DFT results

DFT (r2SCAN) predicts that Mn<sub>2</sub>Hf<sub>3</sub>Si<sub>4</sub> in C2/m has a density of 9.264 g cm⁻³, a nearest-neighbor distance averaged over all atoms of 2.413 angstrom, a lattice constant a of 9.642 angstrom, a unit cell dimension b of 3.982 angstrom, a lattice constant c of 7.506 angstrom and a conventional unit cell angle β of 109.5 °.

MEAM (force field) predicts that MnFe<sub>3</sub> in R-3m has a modulus of rigidity (Hill average) of 80.08 GPa, a VRH-averaged elastic modulus E of 206.8 GPa, an elastic constant C<sub>11</sub> of 296.2 GPa, an elastic constant C<sub>12</sub> of 109.2 GPa, an elastic constant C<sub>13</sub> of 88.06 GPa and an elastic constant C<sub>33</sub> of 322.5 GPa.

DFT (PBEsol) predicts that LiMnPO in Pmma has a formation enthalpy of -1.17 eV atom⁻¹.

DFT (r2SCAN) predicts that calcium selenite in P2<sub>1</sub>/c (-0.75% isotropic strain within the (010) plane) has a longest O bond length in the first coordination shell of 1.725 angstrom and a strain component in the direction normal to (010) of 0.340 %.

evGW@r²SCAN gives K<sub>2</sub>CaBr<sub>4</sub> in I4/mmm (at the lattice parameters of Rb<sub>2</sub>CaBr<sub>4</sub>) a theoretical direct gap E<sub>g</sub>,dir of 7.594 eV.

DFT (r2SCAN) gives La<sub>2</sub>Ni<sub>4</sub>P<sub>3</sub> in I-4m2 a DOS within ~0.2 eV of E<sub>F</sub> of 0.284 states/eV per atom, a modulus of rigidity (Hill average) of 65.93 GPa, a VRH-averaged elastic modulus E of 169.9 GPa, an elastic constant C<sub>11</sub> of 232.2 GPa, an elastic constant C<sub>12</sub> of 81.14 GPa and an elastic constant C<sub>13</sub> of 87.11 GPa.

optB88-vdW predicts that manganese disulphide in P6<sub>3</sub>mc (-3.6% equibiaxial strain in (0001), other strain components zero) has a net magnetization of 0.85 μB/atom.

AM05 predicts that Co<sub>7</sub>Al in Fm-3m (+1.6% isotropic strain within the (001) plane) has a net magnetization of 1.34 μB/atom.

DFT (PBEsol) predicts that LaLi<sub>3</sub>Al<sub>2</sub> in P6/mmm (+0.5% uniaxial strain parallel to [11-20]) has an average volume per atom of 20.3 Å³ per atom.

WC predicts that B2 CoFe in Pm-3m (+4.5% isotropic strain within the (110) plane) has a net magnetization of 2.26 μB/atom. In experiments on unstrained CoFe (CuZn type, Pm-3m), the saturation moment per atom is 2.35 μB (0 K, ordered state).

DFT (r2SCAN) predicts that Ga2AlB2N5 in Imm2 (+3.6% shear strain between [010] and [001]) (remark: doubtful) has an electron effective mass of 0.44 m_e.

PET-OMat-S (machine-learned potential) gives RuTi<sub>3</sub>Ni<sub>4</sub>Ge<sub>4</sub> in P3m1 an elastic constant C<sub>11</sub> of 103.0 GPa, an elastic constant C<sub>12</sub> of 204.9 GPa, an elastic constant C<sub>13</sub> of 113.8 GPa, an elastic constant C<sub>33</sub> of 201.7 GPa and an elastic constant C<sub>44</sub> of -14.95 GPa.